With DFT-r2SCAN, we obtain for Ti2NbAl (space group I4/mmm) a rigidity modulus of 56 GPa and an E of 147 GPa.
With DFT-r2SCAN, we obtain for a neutral vacant Ni site in TaNiPt2 (space group Pmmn) a vacancy-induced change in total magnetic moment of 0.00 Bohr magnetons.
With DFT-r2SCAN, we obtain for NiAl6TiO12 (space group R-3) a formation energy per atom of -3.06 eV/atom.
With DFT-r2SCAN, we obtain for the (010) surface of Mo2BC (space group Cmcm) (remark: on (010), C next to Mo, H to C) an energy of dissociatively adsorbed CH4 with adjacent fragments, using the r²SCAN functional of 0.46 eV.
Calculations on Ag4Mg13In2GeTe20 (space group I-4) with r²SCAN+rVV10 yield a cell volume per atom of 33.1 Å^3/atom.
With r²SCAN+rVV10, we obtain for Li2PbCd13Se16 (space group I-42m) a D_calc of 5.46 g/cm3, an energy relative to the most stable decomposition products of 43 meV/atom and an atomisation energy per atom of 2.81 eV/atom.
With DFT-r2SCAN, we obtain for the (10-1) surface of NaAgTa2O6 (space group C2/m) an E_surf of 0.82 J/m2.
Calculations on Be2P2O7 (space group Pnma) with DD-RSH-CAM yield a computed energy gap of 11.37 eV.